Computed values

## SrTeF6 (C2/m)
r2SCAN meta-GGA results
ΔHf: -2.87 eV/atom

## orthorhombic Li₂Ge₄O₉ (No. 29)
r2SCAN meta-GGA results
ΔHf: -1.93 eV/atom

## tetragonal AlZn₄Ag₅ (No. 123)
r2SCAN meta-GGA results
ΔHf: -0.03 eV/atom

## tetragonal Zn₂Ni₂Ca (No. 139)
r2SCAN meta-GGA results
ΔHf: -0.21 eV/atom

## hexagonal In₃PtMg₃ (No. 194)
r2SCAN meta-GGA results
ΔHf: -0.34 eV/atom

## trigonal CaZnS₂O₈ (No. 147)
r2SCAN meta-GGA results
ΔHf: -1.93 eV/atom

## tetragonal Sn₂Cu₅Mn (No. 123)
r2SCAN meta-GGA results
ΔHf: 0.05 eV/atom

## tetragonal AlZnPd₂La (No. 119)
r2SCAN meta-GGA results
ΔHf: -0.76 eV/atom